DFT results

[r²SCAN+D3(BJ)] Cu2HfSe3 (P2_1/m), freestanding sheet, 2-layer: hole mass (harmonic mean over directions) = 0.572 m_e
[PET-OMat-S (machine-learned potential)] Au2PbY2 (P4_2/mnm): bulk modulus = 69 GPa
[r2SCAN] TiWO5 (Pmm2), Ga substituting for Ti, 12.5% Ga: calculated widest gap near the Fermi level = 0.573 eV, calculated gap between filled and empty levels = 0.000 eV
[PBEsol] InMg2PtSr (I4mm): bulk modulus = 50 GPa
[r²SCAN+D3(BJ)] 4Hb-tantalum disulfide, Ca_Ta (site 1 of 2), substitution level 1/12: lattice constant a = 3.395 Å, lattice constant c = 23.70 Å, mean distance from the doped site to its 6 nearest neighbours = 2.632 Å, change in volume per atom = 3.010 %
[r²SCAN+D3(BJ)] BiScTe3 (R3m): electron effective mass = 1.16 m_e
[optPBE-vdW] AuCu2La (R3m), (11-20) facet, 8.6 Å thick layer: work function = 3.85 eV
[PBEsol] Sc5Te3 (P6_3/mcm), Zr_Sc (5-fold site), substitution level 1/20: density of states within about 0.4 eV of the Fermi level = 0.876 states/eV per atom
[r2SCAN] HfNb2WN4 (P-6m2), (11-20) surface, 4.5 Å film: density of states within about 0.2 eV of the Fermi level = 0.361 states/eV per atom
[r2SCAN] As2CaP4Sr (P1): hole mass (harmonic mean over directions) = 0.467 m_e, shear modulus (Hill average) = 28.93 GPa, Young's modulus (Hill average) = 72.82 GPa, energy of mixing from CaAsP2 and SrAsP2 in the P-1 structure = 6.838 meV/atom, Poisson's ratio (Hill average) = 0.259, longitudinal speed of sound in a polycrystal = 4.921 km/s
[PET-OMAD-S (machine-learned potential)] C5Ta3W2 (Immm): volume = 10.7 Å³/atom
[HSE06+D3(BJ)] ISi2Te2 (P-1), P_Si (next to 1 Si and 3 Te), substitution level 1/12 (remark: doubtful: it includes the strain energy of another functional's geometry): substitution energy = 1.29 eV
[PBEsol] N4SiSn2 (Imma): volume = 11.5 Å³/atom
[r²SCAN+SOC] HfNbSn2S8 (Pm): calculated band gap = 0.00 eV
[MACE-MPA-0 (machine-learned potential)] SrPdIn (P-6m2), neutral Pd vacancy, 36-atom cell, from the pure elements: formation energy = 1.43 eV
[r2SCAN] FeV2W (Fm-3m), Nb_V, substitution level 1/16: density of states within about 0.4 eV of the Fermi level = 0.649 states/eV per atom
[PBEsol] C7Hf2Ta2V3 (R-3m), Zr_Ta, 16.7% Zr-doped: density of states within about 0.4 eV of the Fermi level = 0.399 states/eV per atom
[PBEsol] FeSn2Y6 (P-62m): magnetic moment = 0.04 μB/atom
[HISS] Ga3Ni4SnSr2 (C222), Tl_Ga (4-fold site), substitution level 1/9: density of states within about 0.4 eV of the Fermi level = 0.376 states/eV per atom
[BEEF-vdW] AgAl5Cu2 (Cm), Ge_Al (next to 3 Ag, 5 Al and 5 Cu), substitution level 1/15: density of states within about 0.4 eV of the Fermi level = 0.295 states/eV per atom
[r2SCAN] Cl2LiRb (P4/nmm), Li_i×, 32-atom supercell, referenced to the pure elements: formation energy = 1.99 eV
[PBEsol] CuGe2Zr (P4/nmm), As_Ge (4-fold site), substitution level 1/16: density of states within about 0.4 eV of the Fermi level = 0.341 states/eV per atom
[HSE12s] CuIn2Pd3 (P4/mmm), (110) facet, 4.6 Å thick layer: calculated band gap = 0.00 eV
[optB88-vdW] Ca3ZnAl3Ge2 (P-62m), (10-10) surface, 12.1 Å film: surface energy = 0.96 J/m2